compound, space group, case, method, remark, result
Ga6NP2As3, "C2, monoclinic", "neutral As_i, 36-atom cell", HSE06, -, calculated gap between filled and empty levels 0.000 eV; largest spin moment on one atom 0.190 μB
PbMgKCs, "Pm, monoclinic", -, GAM, -, calculated gap between filled and empty levels 0.000 eV
PbCdRb2, "Cmcm, orthorhombic", -, LDA, -, calculated gap between filled and empty levels 0.028 eV
Zn2Cd3MgO6, "Pm, monoclinic", -, LDA, -, calculated gap between filled and empty levels 0.175 eV
chalcopyrite CuInSe2, I-42d, -, r2SCAN+rVV10, -, calculated gap between filled and empty levels 0.035 eV
Sb4Te3, "R-3m, rhombohedral", "P_Te (3-fold site), 1 in 12", r2SCAN, -, calculated gap between filled and empty levels 0.000 eV
Si6CGe5, C222, "neutral Ge interstitial, 24-atom cell", r2SCAN, -, calculated gap between filled and empty levels 0.000 eV
Zn2HgS2Se, "R3m, rhombohedral", "As_S (next to 4 Zn), 1 in 8", revM11, -, calculated gap between filled and empty levels 0.000 eV
Hf3ZrSe5Te3, Cm, "P substituting for Se (site 5 of 5), 20% P", HSE06+D3(BJ), -, calculated gap between filled and empty levels 0.000 eV
hexagonal MoTe2, -, "La_Mo, 1 in 8", r2SCAN, -, calculated gap between filled and empty levels 0.000 eV
Ga3In4P6As, "R3m, rhombohedral", "Sb_P (site 1 of 6), 1 in 18", rVV10, -, calculated gap between filled and empty levels 0.086 eV
Hg4SSe2Te, I-42m, "neutral H interstitial, 32-atom cell", HSE06, -, calculated gap between filled and empty levels 0.000 eV
stannite-type ZnCu2GeSe4, -, "Ta_Cu, 1 in 8", HSE06, -, calculated gap between filled and empty levels 0.000 eV
AlGa5NP5, "Pm, monoclinic", "neutral P_Ga (site 1 of 5), 24-atom cell", PBEsol+D3(BJ), -, calculated gap between filled and empty levels 0.000 eV
chalcopyrite InCuS2, "I-42d, tetragonal", "Pt_Cu, 25% Pt", PBEsol, -, calculated gap between filled and empty levels 0.000 eV
Co8Ge3Si5, R3, "Ni substituting for Co (site 3 of 4), 1 in 16", SG4, -, calculated gap between filled and empty levels 0.000 eV
fergusonite YNbO4, C2/c, "Ga substituting for Nb, 1 in 4", DSH, -, calculated gap between filled and empty levels 3.838 eV; net spin moment of the cell 2 μB; largest spin moment on one atom 0.832 μB
IrWHf2O8, "Cmmm, orthorhombic", "neutral W_Hf, 24-atom cell", r2SCAN+D3(BJ), -, calculated gap between filled and empty levels 0.000 eV
MoW3Se3Te5, "P3m1, trigonal", "Pt_W (next to 6 Se), 1 in 9", HLE16, "doubtful: the moment doesn't fit the electron count, so bands are partly filled on this k-mesh", calculated gap between filled and empty levels 0.000 eV
Al3In5N8, "Pm, monoclinic", "neutral V_In (site 2 of 4), 32-atom cell", PBEsol, -, calculated gap between filled and empty levels 0.085 eV
ZnCu2GeTe4, "I-42m, tetragonal", "Sn_Zn, 1 in 4", PBEsol, -, calculated gap between filled and empty levels 0.000 eV
Hg3CdTe4, "P-4m2, tetragonal", "Ga_Hg (site 2 of 2), 1 in 12", LDA, -, calculated gap between filled and empty levels 0.000 eV
SnGe8Si3, "Cm, monoclinic", "neutral V_Si (next to 3 Ge and 1 Si), 24-atom cell", HSE06, doubtful: a label or description may not fit the structure that was computed, calculated gap between filled and empty levels 0.000 eV
cinnabar-phase CdTe, -, "Mo_Cd, 1 in 12", PBEsol, "doubtful: the moment doesn't fit the electron count, so bands are partly filled on this k-mesh", calculated gap between filled and empty levels 0.000 eV
AgInSe2, R-3m, -, PBEsol, -, calculated gap between filled and empty levels 0.000 eV
beta-GaSe, "P6_3/mmc, hexagonal", "Sn_Se, 1 in 16", LDA, -, calculated gap between filled and empty levels 0.000 eV
BiAgCa, "Cmc2_1, orthorhombic", "neutral V_Ca, 24-atom cell", BLYP, -, calculated gap between filled and empty levels 0.000 eV
In2CuAgSe4, "I-42m, tetragonal", -, PBEsol+D3(BJ), -, calculated gap between filled and empty levels 0.000 eV
C40 MoSi2, -, "Ru_Si, 1 in 18", r2SCAN, -, calculated gap between filled and empty levels 0.000 eV
Al2Ga6NP7, "R3m, rhombohedral", "Se_P (site 3 of 7), 1 in 21", HSE06, -, calculated gap between filled and empty levels 0.000 eV
Hg2MgTe3, "Imm2, orthorhombic", -, PBEsol, -, calculated gap between filled and empty levels 0.188 eV
Al4InP4Sb, "R3m, rhombohedral", "neutral V_Sb, 40-atom cell", PBEsol, -, calculated gap between filled and empty levels 0.000 eV